Hg_Ge in tetragonal germanium dioxide (charge -1, spin 1/2, about D2h symmetry, nucleus: Ge with 6 O at 1.86 to 1.91 Å, 5.77 Å from the atom with the most spin, mean of 2 alike) was studied in HSE (remark: the sign means little, as η is near 1), where its ⁷³Ge NQCC (eQV_zz/h) equals -20.1 MHz and its nuclear quadrupole coupling asymmetry η equals 0.93.